{"compound": "a-SiO2 (4.1 OH/nm²)", "system": "reaction Mo(CO)6 → Mo(CO)5* + CO at a full inhibitor layer of octylphosphonic acid (bound by OctPO3H2 + OH* → PC8H18O3* + H2O; 4.1 per nm²), less one molecule per cell,, surface cell area 1.45 nm²", "method": "r2SCAN+rVV10", "remark": "not checked against measurements; one patch of a glass that a learned potential made; the reference layer relaxed to a lower form; the slab has a lower form", "reaction energy from the separated reactants to the adsorbed products [eV]": 0.82}
{"compound": "a-HfO2 (6.7 OH/nm²)", "system": "reaction OH* + OctSH → C8H17S* + H2O (OctSH = 1-octanethiol), surface cell area 2.39 nm²", "method": "rev-vdW-DF2//r2SCAN+rVV10", "remark": "not checked against measurements; one patch of a glass that a learned potential made", "reaction energy from the separated reactants to the adsorbed products [eV]": -0.90, "overall energy change of reaction from isolated reactants to isolated products [eV]": -0.06, "energy of the separated products relative to the separated reactants, with surface annealing [eV]": -0.29, "product desorption energy [eV]": 0.84}
{"compound": "clean TiN(100) surface", "system": "reaction [C4H9S]* + GaMe3 → Me* + [C4H9S]GaMe2 (GaMe3 = trimethylgallium) at a full inhibitor layer of butanethiol (bound by BuSH → C4H9S* + ½ H2; 5.6 per nm²), less one molecule per cell,, surface cell area 1.78 nm²", "method": "rev-vdW-DF2//r2SCAN+rVV10", "remark": "not checked against measurements; in the adsorbed product the ligand only bridges to the surface; the reference layer relaxed to a lower form", "reaction energy from the separated reactants to the adsorbed products [eV]": 0.41}
{"compound": "bare W(110) surface", "system": "reaction Hf(MeCp)2Me(OMe) → Hf(MeCp)2(OMe)* + Me* (Hf(MeCp)2Me(OMe) = methoxo(methyl)bis(methylcyclopentadienyl)hafnium) at a full inhibitor layer of aniline (bound by aniline → C6H6N* + ½ H2; 2.7 per nm²), surface cell area 1.48 nm²", "method": "rev-vdW-DF2//r2SCAN+rVV10", "remark": "not checked against measurements; a product has no bond to the surface, and might desorb", "reaction energy from the separated reactants to the adsorbed products [eV]": 2.20}